First-principles data

vdW-DF2 run on orthorhombic inverse perovskite Ca3OSi [Pnma, orthorhombic], under uniaxial strain of -1.5% in the [100] direction finished: energy relative to the unstrained cell = 1.583 meV/atom, uniaxial stress, positive in tension = -1.520 GPa
GGA-PBEsol run on LuN2Y [P-3m1, trigonal], biaxially strained by +1.2% in the (0001) plane finished: energy relative to the unstrained cell = 4.655 meV/atom, mean in-plane stress, positive in tension = 4.638 GPa
PET-OMat-S (machine-learned potential) run on Al2NiRu [P4/mmm, tetragonal], biaxially strained by +3% in the (100) plane finished: energy relative to the unstrained cell = 23.18 meV/atom, mean in-plane stress, positive in tension = 9.035 GPa
HSE run on AgIn5La [P4/mmm, tetragonal], -2.25% (001) biaxial strain, out-of-plane dimension fixed finished: energy relative to the unstrained cell = 10.38 meV/atom, mean in-plane stress, positive in tension = -2.993 GPa
GGA-PBEsol run on Pd3Ti [Pmmn, orthorhombic], +3% (001) biaxial strain, out-of-plane dimension fixed finished: energy relative to the unstrained cell = 33.11 meV/atom, mean in-plane stress, positive in tension = 11.65 GPa
GFN1-xTB (tight binding) run on AlB4N5 [I-4m2], -1.5% biaxial strain in the (100) plane finished: energy relative to the unstrained cell = 7.376 meV/atom, mean in-plane stress, positive in tension = -11.73 GPa
MACE-MPA-0 (machine-learned potential) run on CP2S3Y6 [C2/m, monoclinic], +4.5% [100]/[010] shear strain finished: energy relative to the unstrained cell = 6.614 meV/atom, shear stress = 2.225 GPa
GGA-PBEsol run on Cd2Hg2Se5Zn [I-4m2, tetragonal], uniaxial ε_[001] = +2%, ε⊥ = 0 finished: energy relative to the unstrained cell = 1.980 meV/atom, uniaxial stress, positive in tension = 1.315 GPa
Hartree-Fock+SOC run on PTa [I4_1md, tetragonal], under uniaxial strain of -1% in the [001] direction finished: energy relative to the unstrained cell = 1.562 meV/atom, uniaxial stress, positive in tension = -3.056 GPa
PET-MAD-S 1.6 (machine-learned potential) run on AlAsGaP [P3m1, trigonal], biaxially strained by +1.5% in the (0001) plane finished: energy relative to the unstrained cell = 5.198 meV/atom, mean in-plane stress, positive in tension = 2.496 GPa
PET-OMat-S (machine-learned potential) run on Co3MoSi4 [R3, rhombohedral], biaxially strained by -1% in the (0001) plane finished: energy relative to the unstrained cell = 2.279 meV/atom, mean in-plane stress, positive in tension = -3.052 GPa
GGA-PBEsol run on Lu3CuO6 [P-1], +1.5% uniaxial strain along [010] finished: energy relative to the unstrained cell = 2.331 meV/atom, uniaxial stress, positive in tension = 4.331 GPa
MACE-MPA-0 (machine-learned potential) run on tetragonal PbTiO3 [P4mm], +2.25% shear strain between [110] and [001] finished: energy relative to the unstrained cell = 0.778 meV/atom, shear stress = 0.762 GPa
MACE-MPA-0 (machine-learned potential) run on NbPt3 [Pm-3m, cubic], uniaxial ε_[001] = +1.5%, ε⊥ = 0 finished: energy relative to the unstrained cell = 3.393 meV/atom, uniaxial stress, positive in tension = 4.407 GPa
r²SCAN run on SeSn2Te, atomically thin sheet, strained +2.4% along both in-plane axes finished: energy relative to the unstrained cell = 7.726 meV/atom, mean in-plane stress, positive in tension = 1.951 N/m
GGA-PBEsol run on CoNiSi2 [P2_1, monoclinic], biaxially strained by +2.4% in the (010) plane finished: energy relative to the unstrained cell = 13.19 meV/atom, mean in-plane stress, positive in tension = 8.083 GPa